DFT results

At the r2SCAN ΔSCF on r2SCAN+rVV10 geometries level, a surface Co atom (bonded to 7 Si, and to Cl of the adsorbate; 0.5 Å below the adsorbate-free surface's top heavy atom) beside reacted Si2Cl6 (split into Cl5Si2 (on Co) and Cl (on Co and Si)) on (111)-oriented CoSi2 with a bare surface ending in the atomic planes Si, Co, Si (adsorbed at a surface density of 0.91 × 10¹⁴ per cm²) (remark: its lab check passed, but had no case like this; other products may be lower) shows a Co 2p3/2 CLS relative to the substrate component of -0.29 eV, an initial-state contribution to the Co 2p3/2 core-level shift relative to the substrate peak of -0.10 eV and a final-state contribution to the Co 2p3/2 core-level shift relative to the substrate peak of -0.19 eV.
According to RPBE ΔSCF on r2SCAN+rVV10 geometries, a Co atom (bonded to 3 C and N, and to Si and Ni of the surface) of intact adsorbed Co(CO)3(NO) on NiSi(010) (clean surface, Pnma indexing, b = shortest axis) (adsorbed at a surface density of 0.89 × 10¹⁴ per cm²) (remark: not checked against measurements; the thin slab distorts; the surface is metastable, as it has a lower form; partly dissociated, with a bond stretched by over 18%; a bond of the surface opens; less sure for a transition metal in a compound) has a ΔBE(Co 2p3/2) vs. Co bonded to N and 3 C in Co(CO)3(NO)(g) (adsorbate-free surface work function added) of -3.32 eV.
At the RPBE ΔSCF on r2SCAN+rVV10 geometries level, a surface Co atom (bonded to H and 9 Co; level with the adsorbate-free surface's top heavy atom; one of 3 alike) beside reacted HBr (split into Br (on Co) and H (on Co)) on bare Co(0001) surface (adsorbed at a surface density of 1.19 × 10¹⁴ per cm²) (remark: other products may be lower; about the mean of a spin-split line) shows a Co 2p3/2 CLS relative to the substrate component of -0.14 eV.
According to PBEsol ΔSCF on r2SCAN+rVV10 geometries, a Co atom (in C6H5CoO; bonded to 6 C, and to 3 Ir of the surface) of the adsorbed product of the step CoCp(CO)2 → Co(C5H5)(CO)* + CO* on bare Ir(111) surface (adsorbed at a surface density of 0.98 × 10¹⁴ per cm²) (remark: not checked against measurements; the product may have lower forms; less sure for a transition metal in a compound) has a core-level Co 2p3/2 binding-energy shift (relative to Co bonded to 7 C in gaseous CoCp(CO)2, after adding the adsorbate-free surface's work function) of -2.08 eV.
At the RPBE ΔSCF on r2SCAN+rVV10 geometries level, a Co atom (in C3H2CoNO4; bonded to H, 3 C and N, and to Ru of the surface) of reacted Co(CO)3(NO) (turned into C3HCoNO4 (with H from the slab, on H and Ru)) on Ru(0001), with a full layer of H in fcc hollows (coverage 0.99 per nm²) (remark: not checked against measurements; other products may be lower; less sure for a transition metal in a compound) shows a ΔBE(Co 2p3/2) vs. Co bonded to N and 3 C in Co(CO)3(NO)(g) (adsorbate-free surface work function added) of -2.67 eV.
According to RPBE ΔSCF on r2SCAN+rVV10 geometries, a Co atom (bonded to 5 C and Co, and to 2 Al and Ru of the surface) of intact adsorbed dicobalt hexacarbonyl tert-butylacetylene on bare RuAl(110) (coverage 1.00 per nm²) (remark: not checked against measurements; at best metastable, as a reacted form is lower; less sure for a transition metal in a compound) has a core-level Co 2p3/2 binding-energy shift (relative to Co bonded to 5 C and Co in gaseous CCTBA, after adding the adsorbate-free surface's work function) of -3.03 eV.
According to PBEsol ΔSCF on r2SCAN+rVV10 geometries, a Co atom (bonded to 7 C, and to Ga of the surface) of intact adsorbed CoCp(CO)2 on clean amorphous InGaZnO4 surface (adsorbed at a surface density of 0.86 × 10¹⁴ per cm²) (remark: not checked against measurements; one small patch, and a learned potential made the glass; a bond of the surface opens; less sure for a transition metal in a compound) has a core-level Co 2p3/2 binding-energy shift (relative to Co bonded to 7 C in gaseous CoCp(CO)2) of -0.15 eV.